According to rev-vdW-DF2, the conversion of adsorbed CH₃CH₂OH to adsorbed CH₂CH₂OH plus adsorbed hydrogen on Ru(0001) covered beforehand by 2.9 TMM per nm² (1.02 nm² cell, tmm: trimethylenemethane) (remark: this method missed its lab check on clean surfaces' barriers; it binds differently on the clean surface) has an energy of the transition state less that on the clean surface, both relative to the gas of 1.25 eV.